Computed values

amorphous indium zinc oxide with an atomic In:Zn ratio of 1:3, O atom (neighbours Zn at 1.93 Å (which has 4 O), Zn at 2.03 Å (4 O), Zn at 2.11 Å (4 O), In at 2.15 Å (5 O); 2.37 Å from the defect) at an O vacancy holding one H (charge -1; as H on metal; the missing O was bonded to 1 In and 3 Zn; nearest metals Zn at 1.5 Å, Zn at 2.0 Å, Zn at 2.1 Å, In at 2.1 Å and In at 3.5 Å) | LAK ΔSCF on r2SCAN geometries (remark: not checked against measurements; a learned potential made the glass; it may ionize in a larger cell; metals trap two of the electrons, and in HSE06 such forms are almost never as stable as charge +1; without the cell's charged background, about 0.2 eV higher per unit of positive charge) | O 1s BE shift vs. mean O BE of the defect-free film -0.33 eV
A-type La<sub>2</sub>O<sub>3</sub>, point defect V<sub>O</sub>, charge 0, on the O site with 6 La at 2.73 Å, atom: O with 4 La at 2.34 to 2.44 Å, 5.1 Å from the defect | PBEsol ΔSCF on r2SCAN geometries (remark: such values missed their lab check) | O 1s core-level shift relative to the same site in the perfect crystal 0.04 eV | O 1s core-level shift with respect to the site-averaged pristine bulk value 0.17 eV
a-Al<sub>2</sub>O<sub>3</sub>-coated a-InGaZnO<sub>4</sub>, O atom (bonded to 2 Ga at 1.88 to 1.98 Å and 1 Zn at 1.97 Å; 2.9 Å from the defect's centre; 2.6 Å into the amorphous InGaZnO4 from the interface) at a Ga vacancy with added 2 H (charge -1; 2.0 Å into the amorphous InGaZnO4 from the interface) in a stack | HSE06 ΔSCF (remark: atoms' shifts narrowly missed their lab check; one small model of the interface; includes a wider rearrangement of the stack; a lower structure may be missing) | ΔBE (O 1s, same atom, with defect minus without) -0.43 eV
clean Ir(111), O atom (in MoO2; bonded to Mo) of the adsorbed product of the step MoO2Cl* → MoO2* + Cl* (earlier: MoO2Cl2 dissociates at its bond to Cl), coverage 0.98 per nm² | RPBE ΔSCF on r2SCAN+rVV10 geometries (remark: not checked against measurements; the product may have lower forms) | O 1s XPS chemical shift referenced to O bonded to Mo in the free MoO<sub>2</sub>Cl<sub>2</sub> molecule after addition of the adsorbate-free surface's work function -3.79 eV
a-Y<sub>2</sub>O<sub>3</sub>-coated a-SiO<sub>2</sub>, O atom (bonded to 2 Si at 1.63 to 1.71 Å and 1 Y at 2.41 Å; 1.2 Å into the amorphous SiO2 from the interface) in a stack | PBEsol ΔSCF on HSE06 geometries (remark: atoms' shifts narrowly missed their lab check; one small model of the interface; includes this model's interface dipole) | O 1s binding energy shift relative to the average inside the amorphous Y<sub>2</sub>O<sub>3</sub> 2.82 eV | O 1s BE shift due to initial-state effects, relative to the average BE inside the a-Y<sub>2</sub>O<sub>3</sub> layer 1.49 eV | ΔBE(O 1s) from final-state screening (vs. a-Y<sub>2</sub>O<sub>3</sub> interior average) 1.33 eV
non-crystalline InGaZnO<sub>4</sub> formed by cooling at 270 kelvin per picosecond, O atom (neighbours Zn at 1.84 Å (which has 3 O), In at 2.09 Å (6 O), In at 2.11 Å (6 O); 3.0 Å from the defect) at an O vacancy (charge 0; the missing O was bonded to 1 In, 1 Ga and 2 Zn; nearest metals Ga at 1.7 Å, In at 1.8 Å, Zn at 2.5 Å, Zn at 2.6 Å and Ga at 3.4 Å) | HSE06 ΔSCF on r2SCAN geometries (remark: not checked against measurements; a learned potential made the glass) | O 1s BE shift vs. mean O BE of the defect-free film -0.70 eV
amorphous InGaZnO_x (In/Ga/Zn molar ratio 2/1/3), O atom (of those within 4 Å) whose 1s level changes most at an O vacancy holding one H (charge -1; with two electrons trapped on metals) | HSE06 ΔSCF on r2SCAN geometries (remark: not checked against measurements; a learned potential made the glass; without the cell's charged background, about 0.2 eV higher per unit of positive charge; some sites may ionize in a larger cell; some sites include a lasting rearrangement of the glass; most sites are probably less stable than at charge +1) | O 1s ⟨ΔE<sub>b</sub>⟩ over 6 sites (zero at the mean O binding energy of the film without defects) -0.27 eV | shift in O 1s core-electron binding energy (ΔCEBE) from the O average of the film without defects, minimum of 6 sites -0.90 eV | ΔBE(O 1s) relative to the O mean in the defect-free film (max of 6 sites) 0.28 eV
amorphous In<sub>2</sub>O<sub>3</sub>, O atom (of a hydroxyl; neighbours In at 2.20 Å (which has 5 O), In at 2.24 Å (6 O), In at 2.35 Å (6 O); H at 0.990 Å; 0.99 Å from the defect) at interstitial H (charge -1; as a hydroxyl; nearest metals In at 2.6 Å, In at 2.7 Å, In at 2.8 Å, In at 2.9 Å and In at 3.0 Å) | LAK ΔSCF on r2SCAN geometries (remark: a learned potential made the glass; metals trap two of the electrons, and in HSE06 such forms are almost never as stable as charge +1; includes a lasting rearrangement of the glass; without the cell's charged background, about 0.2 eV higher per unit of positive charge) | O 1s BE shift vs. mean O BE of the defect-free film 1.60 eV
OH-terminated m-HfO<sub>2</sub>(-111) (terminal OH: 2.3 nm⁻², bridging OH: 2.3 nm⁻²), O atom (in C5H13O2Si; bonded to C and Si, and to Hf of the surface; one of 2 alike) of the adsorbed product of the step O-H* + Si(nPr)(OMe)3 → O-Si(nPr)(OMe)2* + MeOH, coverage 0.76 per nm² | PBEsol ΔSCF on r2SCAN+rVV10 geometries (remark: not checked against measurements; the product may have lower forms) | core-level O 1s binding-energy shift (relative to O bonded to C and Si in gaseous Si(nPr)(OMe)3) -0.54 eV
amorphous Al2O3 on SnO(001), O atom (bonded to 2 Al at 1.69 to 1.74 Å with an angle of 143°; 2.0 Å into the amorphous Al2O3 from the interface) in a stack | r2SCAN ΔSCF on HSE06+D3(BJ) geometries (remark: atoms' shifts narrowly missed their lab check; one small model of the interface; includes this model's interface dipole) | O 1s binding energy shift relative to the average inside the SnO layer -0.03 eV
orthorhombic HfO2(100) on amorphous Al2O3, O atom (bonded to 4 Hf at 2.10 to 2.27 Å; 5.4 Å into the orthorhombic HfO2 from the interface) in a stack | PBEsol ΔSCF on HSE06 geometries (remark: atoms' shifts narrowly missed their lab check; one small model of the interface) | O 1s BE shift (vs. mean line inside orthorhombic HfO<sub>2</sub>) 0.23 eV | initial-state part of the O 1s shift (relative to the mean line inside the orthorhombic HfO2) 0.20 eV | final-state (screening) part of the O 1s shift (relative to the mean line inside the orthorhombic HfO2) 0.03 eV
amorphous In-Ga-Zn oxide (In:Ga:Zn = 2:2:1), O atom (neighbours Ga at 1.89 Å (which has 4 O), In at 2.12 Å (6 O), In at 2.31 Å (5 O)), defect-free, quenched sample 1 | LAK ΔSCF on r2SCAN geometries (remark: not checked against measurements; a learned potential made the glass) | O 1s BE shift vs. mean O BE of the defect-free film 0.35 eV
amorphous InGaZnO_x (In/Ga/Zn molar ratio 4/2/3), O atom (of a hydroxyl; neighbours In at 2.14 Å (which has 6 O), In at 2.20 Å (6 O); H at 0.983 Å; 0.98 Å from the defect) at interstitial H (charge -1; as a hydroxyl; nearest metals Zn at 2.5 Å, In at 2.5 Å, In at 2.5 Å, In at 2.7 Å and Zn at 2.9 Å) | LAK ΔSCF on r2SCAN geometries (remark: a learned potential made the glass; it may ionize in a larger cell; metals trap two of the electrons, and in HSE06 such forms are almost never as stable as charge +1; without the cell's charged background, about 0.2 eV higher per unit of positive charge) | O 1s BE shift vs. mean O BE of the defect-free film 1.32 eV
clean (010) face of orthorhombic NiSi (Pnma, shortest axis b), O atom (in CO; bonded to C) of reacted Cr(CO)6 (split into C5CrO5 (on Ni and Si) and CO (on Ni)), coverage 0.89 per nm² | RPBE ΔSCF on r2SCAN+rVV10 geometries (remark: not checked against measurements; the thin slab distorts; the surface is metastable, as it has a lower form; other products may be lower) | O 1s XPS chemical shift referenced to O bonded to C in the free Cr(CO)<sub>6</sub> molecule after addition of the adsorbate-free surface's work function -2.54 eV
amorphous SiO<sub>2</sub> with a surface Si-CH<sub>3</sub> density of 4.1 nm⁻², O atom (bonded to C and Hf; one of 3 alike) of intact adsorbed Hf(OMe)4, coverage 0.69 per nm² | HSE06 ΔSCF on r2SCAN+rVV10 geometries (remark: not checked against measurements; one small patch, and a learned potential made the glass) | E<sub>B</sub>(O 1s) − E<sub>B</sub>(O 1s of O bonded to C and Hf in Hf(OMe)4 gas) -0.43 eV
TiN(001)/a-HfO<sub>2</sub>/a-SiO<sub>2</sub>/TiN(001) with 1.7 nm⁻² of excess O, O atom (bonded to 3 Hf at 2.06 to 2.15 Å; 3.6 Å from the defect's centre; 4.5 Å into the amorphous HfO2 from the electrode's outer plane) at Ti on Hf's site (2.1 Å into the amorphous HfO2 from the electrode's outer plane) in a stack | r2SCAN ΔSCF (remark: atoms' shifts narrowly missed their lab check; one small model of the interface; includes a wider rearrangement of the stack) | ΔBE (O 1s, same atom, with defect minus without) 0.38 eV